First-principles data

* hexagonal La2O3 (P-3m1), Zr substitutional on La adjacent to a missing O atom, charge 0, spin 1/2, on the O site with 4 La at a mean 2.39 Å, about Cs symmetry, nucleus: O with 1 Zr at 2.06 Å and 3 La at 2.37 to 2.46 Å, 2.06 Å from the atom with the most spin, mean of 2 alike: HSE06 hybrid DFT (remark: this charge is never the stable one) smallest-magnitude principal value of the ¹⁷O hyperfine tensor 2.12 MHz, ¹⁷O HFC principal value A_ii (second largest in magnitude) 2.32 MHz, ¹⁷O A-tensor eigenvalue of largest magnitude -9.97 MHz, core correction A_1c to the ¹⁷O Fermi-contact hyperfine coupling 2.75 MHz
* tetragonal rutile SnO2, In substitutional on Sn adjacent to a Sb substitutional on Sn, charge +1, spin 1/2, about Cs symmetry, nucleus: Sn with 6 O at 2.07 to 2.08 Å, 3.7 Å from the atom with the most spin: PBEsol on HSE06 geometries (remark: the isotropic part lacks core polarization) a_iso(¹¹⁹Sn) 27.0 MHz, anisotropic part (A∥ − a)/2 of the ¹¹⁹Sn hyperfine interaction -0.27 MHz
* bare θ-TaN(0001), ending in Ta, ordered monolayer of the amine C4H11N (R-NH2 → RNH2*, R = butyl), 3.84 molecules per nm², 2 per cell: r2SCAN+rVV10 on rev-vdW-DF2 geometries (remark: not checked against measurements; the uncoated surface has a lower, rebuilt form) average reaction energy per adsorbate (uncoated surface and gas as reference, negative = favourable) -1.48 eV
* a shorted capacitor of polar (Pca21) Hf0.5Zr0.5O2 (111) between Pt(111) electrodes, 6 cation planes thick, ordered alloy, fcc Pt strained to fit the film, abrupt single-domain model, polarization counted from cubic fluorite, with W in place of all the outermost cations and 1 O added for each outermost cation at its top interface, polarized toward the top interface: PBEsol on r2SCAN+rVV10 geometries (remark: the same calculation in HSE06 missed its lab check; an electrode reconstructed; the film became distorted at an interface) E_C − E_F at the interface that the polarisation points away from 2.04 eV, electron Schottky barrier height with polarization pointing toward the interface 1.63 eV, depth of the valence-band maximum below the electrode Fermi level (P away from the interface) 2.06 eV, hole Schottky barrier height with polarization pointing toward the interface 2.46 eV
* tetragonal HfSiO4 (I41/amd), P substitutional on Si adjacent to a missing Hf atom, most stable configuration of each charge state: r2SCAN meta-GGA (remark: not checked against measurements) relaxation volume for q = -3, E_F at the VBM 7.9 Å3, relaxation volume ΔV_rel of the -3 charge state, Fermi energy at the conduction band edge -4.0 Å3, change in formation energy per unit tensile biaxial strain in the (001) plane for charge state -3 with the Fermi level at the valence band maximum -139 meV/%, rate of change of the formation energy with uniaxial-stress tensile strain along [100], q = -3, Fermi energy at the valence band edge, lowest value over orientations -89 meV/%, max. dE_f/dε over orientations (uniaxial stress ∥ [100], tensile ε > 0, q = -3, E_F = E_VBM) -43 meV/%
* a regular Al-O bond near the interface of Al2O3 on Ge(001), 0.9 Å into the amorphous Al2O3 from interface 1, the upper (001) face of Ge against Al2O3, total charge 0, reaction: Al-O + HF → Al-F + H-O: r2SCAN meta-GGA (remark: one path at one site in one model; the end is hardly a minimum; not checked against measurements) reaction energy ΔE_r (E_FS − E_IS) 0.98 eV
* gaseous SiCl3(NH3), name: amminetrichlorosilicon: G0W0@ωB97X-D3(BJ)//ωB97X-D3(BJ) (remark: not checked against measurements) IE of occupied level 19, numbered from the top with degenerate levels merged 29.0 eV
* beta-Ga2O3, Al substitutional on Ga adjacent to a Zn substitutional on Ga, charge +1, spin 1, on the Ga site with 4 O at a mean 1.84 Å and the Ga site with 6 O at a mean 2.00 Å, about C1 symmetry, nucleus: Ga with 4 O at 1.82 to 1.92 Å, 1.92 Å from the atom with the most spin: PBEsol on HSE06 geometries ⁶⁹Ga quadrupolar coupling constant C_Q 24.9 MHz, spin density integrated over the atom's Voronoi cell -0.004 electrons
* m-HfO2, La substitutional on Hf adjacent to a Li interstitial defect, charge +1, spin 1/2, about C1 symmetry, nucleus: Li with 4 O at 1.83 to 2.02 Å and 3 Hf at 2.58 to 2.75 Å, part of the defect, 2.8 Å from the atom with the most spin: r2SCAN on HSE06 geometries ⁷Li Fermi contact coupling A_iso -1.37 MHz, ⁷Li dipolar hyperfine coupling T (A∥ = a_iso + 2T) 1.42 MHz, nuclear quadrupole coupling constant of lithium-7 -0.25 MHz, spin density integrated over the atom's Voronoi cell -0.003 electrons
* monoclinic InGaZnO4 (P2/m), Mg substitutional on Zn adjacent to a N substitutional on O, with an ordered cation distribution, O site with local environment 2 Ga + 2 Zn, mean neighbour distance 1.99 Å, net spin moment 2 μB when the charge is +3 and 1 μB when it is +2, in a metastable geometry when it is +3: HSE06 hybrid DFT (remark: one charge is never the lowest (negative U); the pair isn't bound at some charges; such values missed their lab check) Franck–Condon relaxation energy in charge state +3 after a vertical transition from charge state +2 1.35 eV, Huang–Rhys factor on the q = +3 potential energy surface, starting from the q = +2 structure 39, 1D effective phonon energy ħΩ, charge +3, +3/+2 CCD 31 meV, Franck–Condon relaxation energy in charge state +2 after a vertical transition from charge state +3 1.53 eV, Huang–Rhys factor on the q = +2 potential energy surface, starting from the q = +3 structure 41, 1D effective phonon energy ħΩ, charge +2, +3/+2 CCD 34 meV
* cubic GaSb (F-43m), [110] tensile deformation with full transverse and shear relaxation: RPBE tensile stress (true) at 15% extension 6.70 GPa, tensile stress (true) at 17.5% extension 7.15 GPa, tensile stress (true) at 20% extension 7.46 GPa, tensile stress (true) at 22.5% extension 7.66 GPa, tensile stress (true) at 25% extension 7.65 GPa, tensile stress (true) at 27.5% extension 7.51 GPa
* conversion of adsorbed CH3CH(CH3)OH to adsorbed CH3C(CH3)OH plus adsorbed hydrogen on Ru(0001) covered beforehand by 1.3 hfac per nm², 1.59 nm² cell, hfac: hexafluoroacetylacetonate: optB88-vdW//rev-vdW-DF2 (remark: the same calculation in rev-vdW-DF2 missed its lab check on clean surfaces' barriers; any barrier to entering the layer is left out) E_TS relative to the gas-phase reactant -0.51 eV